DFT results

1. AlN4ScY2 in I-4, No. 82: DD-r2SCANH theoretical max. energy gap near E_F 3.730 eV, theoretical gap between the highest occupied and lowest unoccupied levels 3.730 eV
2. IrAlF6 in R-3, neutral Ir vacancy, 32-atom cell: HSE06 theoretical max. energy gap near E_F 2.361 eV, theoretical gap between the highest occupied and lowest unoccupied levels 2.361 eV, net magnetic moment of the simulation cell (spin only) 3 μB, maximum site-projected spin moment 0.594 μB
3. chalcopyrite zinc tin nitride, P replacing N (PN), 1 in 16: HSE06 theoretical max. energy gap near E_F 0.818 eV, theoretical gap between the highest occupied and lowest unoccupied levels 0.818 eV
4. CaCr2Se4 in P2/m, V substituting for Cr (site 2 of 2), 1 in 8: PBE0 (remark: doubtful: the k-points may have missed a band edge, or a crossing of bands) theoretical max. energy gap near E_F 1.800 eV, theoretical gap between the highest occupied and lowest unoccupied levels 1.800 eV
5. BGaP2 in P-4m2, No. 115, neutral Kr at an interstitial site (Kr_i), 32-atom cell: B3LYP theoretical max. energy gap near E_F 1.428 eV, theoretical gap between the highest occupied and lowest unoccupied levels 1.428 eV
6. Y2SSe2 in Cmcm, Cl substituting for S, 1 in 6: HSE06 theoretical max. energy gap near E_F 1.168 eV, theoretical gap between the highest occupied and lowest unoccupied levels 0.000 eV
7. nickel manganite in Imma, No. 74: r²SCAN theoretical max. energy gap near E_F 0.343 eV, theoretical gap between the highest occupied and lowest unoccupied levels 0.343 eV
8. Ba2O5Sc2 in P4/mmm, No. 123: DSH theoretical max. energy gap near E_F 4.081 eV, theoretical gap between the highest occupied and lowest unoccupied levels 4.081 eV
9. Pt2SSe5Sn in P3m1, No. 156: r2SCAN+D3(BJ) theoretical max. energy gap near E_F 0.306 eV, theoretical gap between the highest occupied and lowest unoccupied levels 0.306 eV
10. pyrochlore indium pyrosilicate: r2SCAN+D3(BJ)-ATM theoretical max. energy gap near E_F 2.710 eV, theoretical gap between the highest occupied and lowest unoccupied levels 2.710 eV
11. CsF4Fe in P4/nmm, No. 129, neutral Cs vacancy (VCs) (site 1 of 2), 24-atom cell: r²SCAN (remark: not the ground state) theoretical max. energy gap near E_F 0.731 eV
12. Ga2In3Sb5 in F222, No. 22, Ge replacing Sb (GeSb) (site 3 of 3), 1 in 15: HSE06 theoretical max. energy gap near E_F 0.212 eV, theoretical gap between the highest occupied and lowest unoccupied levels 0.000 eV